crystal  theory  remark  segregation energy relative to the most stable site in bulk W (negative = favourable) [eV]
Re migration along a Σ3 [1-10](112) symmetric tilt boundary of bcc-W  r2SCAN  this method missed its lab check  -0.25